compound, case, functional, remark, "log D (base 10, D in cm²/s) for the +2 charge state at 100 °C", "log D (base 10, D in cm²/s) for the +2 charge state at 200 °C", "log D (base 10, D in cm²/s) for the +2 charge state at 300 °C", "log D (base 10, D in cm²/s) for the +2 charge state at 400 °C"
an O vacancy in amorphous InGaZnO4 (cooled at 3 K/ps), 168-atom sample no. 7, r²SCAN + transition-state theory, a learned potential made the glass; not checked against measurements; the highest saddle's energy is only estimated, -19.5, -16.1, -13.8, -12.3